r2SCAN meta-GGA gives a Zn atom (bonded to 4 O at 1.92 to 2.11 Å) in a-InGaZnO$_{4}$ (defect-free, melt-quenched sample 1) (remark: such values missed their lab check; a learned potential made the glass) a ⁶⁷Zn quadrupole coupling constant (C_Q) of 16.6 MHz and an electric-field-gradient (EFG) asymmetry η of 0.57.

r2SCAN with semicore states gives a Zn atom (bonded to 4 O at 1.93 to 2.00 Å) (the higher in coupling of 2 such) in amorphous indium-zinc oxide (1:5 In:Zn) (defect-free, melt-quenched sample 2) (remark: such values missed their lab check; a learned potential made the glass) a ⁶⁷Zn quadrupole coupling constant (C_Q) of 15.8 MHz.

LAK on r2SCAN geometries predicts that a Zn atom (bonded to 4 O; 3.05 Å from the defect) at an O vacancy (charge +2; the missing O was bonded to 1 In and 2 Zn; nearest metals In at 2.3 Å, Zn at 2.6 Å, Zn at 2.9 Å, Zn at 2.9 Å and Zn at 3.1 Å) in amorphous mixed oxide of indium, gallium and zinc in the atomic proportions 1:3:6 (remark: such values missed their lab check; a learned potential made the glass) has a ⁶⁷Zn quadrupole coupling constant (C_Q) of 21.5 MHz.

HSE06 on r2SCAN geometries predicts that a Zn atom (bonded to 4 O; 4.00 Å from the defect) (the lower in coupling of 2 such) at an O vacancy (charge 0; the missing O was bonded to 3 Ga; nearest metals Ga at 1.4 Å, Ga at 1.6 Å, Ga at 2.3 Å, Ga at 3.4 Å and Zn at 3.4 Å) in amorphous gallium-zinc oxide (2:1 Ga:Zn) (remark: such values missed their lab check; a learned potential made the glass) has a ⁶⁷Zn quadrupole coupling constant (C_Q) of -30.1 MHz.

r2SCAN meta-GGA gives a Zn atom (bonded to 4 O; 2.74 Å from the defect) at interstitial H (charge -1; as H on metal; nearest metals Zn at 1.7 Å, Zn at 1.9 Å, In at 2.2 Å, Zn at 2.7 Å and Ga at 3.5 Å) in amorphous mixed oxide of indium, gallium and zinc in the atomic proportions 1:1:2 (remark: such values missed their lab check; a learned potential made the glass; usually not the lowest form at this charge) a ⁶⁷Zn quadrupole coupling constant (C_Q) of 24.7 MHz and an electric-field-gradient (EFG) asymmetry η of 0.42.

LAK on r2SCAN geometries predicts that a Zn atom (bonded to 4 O; 3.90 Å from the defect) at interstitial H (charge -1; as H on metal; nearest metals Zn at 1.7 Å, Ga at 1.7 Å, Ga at 3.1 Å, Ga at 3.4 Å and Zn at 3.5 Å) in amorphous mixed oxide of indium, gallium and zinc in the atomic proportions 2:2:1 (remark: such values missed their lab check; a learned potential made the glass; usually not the lowest form at this charge) has a ⁶⁷Zn quadrupole coupling constant (C_Q) of -40.9 MHz.

LAK on r2SCAN geometries predicts that a Zn atom (bonded to 3 O; 3.08 Å from the defect) at interstitial H (charge -1; as a hydroxyl; nearest metals Zn at 2.3 Å, Zn at 2.4 Å, Zn at 2.5 Å, Zn at 2.7 Å and Zn at 2.9 Å) in amorphous indium-zinc oxide (1:3 In:Zn) (remark: such values missed their lab check; a learned potential made the glass; it may ionize in a larger cell; metals trap two of the electrons, and in HSE06 such forms are almost never as stable as charge +1; includes a lasting rearrangement of the glass) has a ⁶⁷Zn quadrupole coupling constant (C_Q) of 48.9 MHz.

LAK on r2SCAN geometries gives a Zn atom (neighbours O at 1.96, 2.02 and 2.08 Å; H at 1.68 Å; nearest metal Zn at 2.79 Å; 1.68 Å from the defect) at an O vacancy holding one H (charge +1; as H on metal; the missing O was bonded to 4 In and 1 Zn; nearest metals Zn at 1.9 Å, In at 2.4 Å, In at 2.6 Å, In at 2.8 Å and In at 2.8 Å) in amorphous In-Zn oxide (In:Zn = 5:1) (remark: such values missed their lab check; a learned potential made the glass) a ⁶⁷Zn quadrupole coupling constant (C_Q) of 21.0 MHz and an electric-field-gradient (EFG) asymmetry η of 0.51.

HSE06 on r2SCAN geometries gives a Zn atom (bonded to 4 O at 1.91 to 2.01 Å) in amorphous mixed oxide of indium, gallium and zinc in the atomic proportions 2:1:2 (defect-free, melt-quenched sample 2) (remark: such values missed their lab check; a learned potential made the glass) a ⁶⁷Zn quadrupole coupling constant (C_Q) of 22.1 MHz.

r2SCAN meta-GGA gives a Zn atom (neighbours O at 1.88, 1.89 and 1.97 Å; nearest metal Zn at 2.95 Å; 2.38 Å from the defect) at an O vacancy (charge +2; the missing O was bonded to 1 In and 3 Zn; nearest metals In at 2.0 Å, Zn at 2.4 Å, Zn at 2.4 Å, Zn at 2.5 Å and Zn at 3.1 Å) in amorphous In-Ga-Zn oxide (In:Ga:Zn = 1:1:4) (remark: such values missed their lab check; a learned potential made the glass) a ⁶⁷Zn quadrupole coupling constant (C_Q) of 48.2 MHz and an electric-field-gradient (EFG) asymmetry η of 0.59.

LAK on r2SCAN geometries gives a Zn atom (bonded to 5 O; to 4 O without the defect; 2.40 Å from the defect) at interstitial H (charge +1; as a hydroxyl; nearest metals Zn at 2.4 Å, In at 2.5 Å, In at 2.7 Å, Ga at 3.0 Å and In at 3.0 Å) in amorphous mixed oxide of indium, gallium and zinc in the atomic proportions 3:1:2 (remark: such values missed their lab check; a learned potential made the glass; the sign means little, as η is near 1) a ⁶⁷Zn quadrupole coupling constant (C_Q) of -16.0 MHz.

LAK on r2SCAN geometries predicts that a Zn atom (bonded to 4 O; 2.94 Å from the defect) at interstitial H (charge -1; as H on metal; nearest metals Zn at 1.6 Å, Zn at 1.7 Å, Zn at 2.9 Å, In at 2.9 Å and Ga at 3.0 Å) in amorphous mixed oxide of indium, gallium and zinc in the atomic proportions 5:1:3 (remark: such values missed their lab check; a learned potential made the glass; usually not the lowest form at this charge) has a ⁶⁷Zn quadrupole coupling constant (C_Q) of -22.2 MHz.